Calculated properties

| Crystal | Case | Theory | Remark | log10 of the forward rate constant from the adsorbed state (s⁻¹) at 250 °C |
|---|---|---|---|---|
| methyl-functionalized amorphous SiO$_2$ (model of SiOCH) with 2.8 Si-CH$_3$/nm² and 1.4 OH/nm² | reaction [CH3O3S]* + Ru(EtCp)2 → EtCp* + [CH3O3S]Ru(EtCp) (Ru(EtCp)2 = bis(ethylcyclopentadienyl)ruthenium) at a full inhibitor layer of methanesulfonic acid (bound by MeSO3H + OH* → CH3SO3* + H2O; 0.7 per nm²), 1.45 nm² periodic slab, gas held at 10 Pa | transition-state theory on ωB97M-V//r2SCAN+rVV10 | not checked against measurements; a higher saddle may lie on the way; from a constrained structure, not a true saddle; one patch of a glass that a learned potential made; the slab may have a lower form; with estimated vibrations | -26.0 |